revPBE predicts that ZnCo (10$\bar{1}$0) (space group P6/mmm, #191) (7.1 Å film) (remark: doubtful: it includes the strain energy of another functional's geometry) has a γ$_{surf}$ of 1.45 J/m^2. r²SCAN gives CoIrSi$_{4}$ (101) (space group P4/mmm, #123) (12.8 Å film) a γ$_{surf}$ of 1.24 J/m^2. PBE+rVV10L gives rock-salt ZrN (001) (20.5 Å film) (remark: doubtful: it includes the strain energy of another functional's geometry) a γ$_{surf}$ of 1.67 J/m^2. PET-OMat-S (machine-learned potential) gives AlInN$_{2}$ (11$\bar{2}$0) (space group P3m1, #156) (9.9 Å film) a γ$_{surf}$ of 1.30 J/m^2.